Calculated properties

We ran HSE06+SOC on holes in BaSr$_{2}$(AsO$_{4}$)$_{2}$ (R$\bar{3}$m, #166) (remark: The holes are so heavy that they may hop rather than move in bands, which the calculation assumes) and found that its maximum PF/τ at room temperature is 16 ×10¹⁰ W/(m K² s), its maximum PF/τ at 600 K is 19 ×10¹⁰ W/(m K² s) and its maximum PF/τ at 900 K is 20 ×10¹⁰ W/(m K² s).